First-principles data

When orthorhombic Cr3ReFe2Al2 (Fmmm, #69) is calculated with AM05 (remark: doubtful: it includes the strain energy of another functional's geometry), the ΔH_f is -0.09 eV/atom.
We ran r²SCAN+SOC on tetragonal LaPd2Au4 (I4/mmm, #139) and found that its DOS near E_F (about ±0.2 eV) is 0.384 states/eV per atom.